DFT results

Q: What does HSE06 give for an Al_Zr-V_O pair in monoclinic ZrO2 (space group P21/c) (charge 0, spin 1/2, on the O site with 3 Zr at a mean 2.09 Å, about C1 symmetry, nucleus: Zr with 6 O at 2.04 to 2.26 Å, with the most spin) (remark: hardly checked against measurements for such a metal; much of the isotropic part may be the PAW potential's error; the isotropic part is numerically unsure by about 3 MHz; the orbital term is left out, and may be large; the isotropic part lacks core polarization)?
A: The ⁹¹Zr isotropic hyperfine coupling constant is -93.0 MHz.

Q: What does HSE06 give for a N_O-Sc_Hf pair in ordered Hf0.5Zr0.5O2 (space group Pc) (polar orthorhombic phase, Hf and Zr in alternate (001) planes, charge +1, spin 1/2, on the O site with 2 Hf and 1 Zr at a mean 2.11 Å, about C1 symmetry, nucleus: Zr with 6 O at 2.04 to 2.24 Å and 1 N at 2.21 Å, 2.21 Å from the atom with the most spin) (remark: the isotropic part is numerically unsure by about 3 MHz; the isotropic part lacks core polarization)?
A: The ⁹¹Zr isotropic hyperfine coupling constant is 8.01 MHz.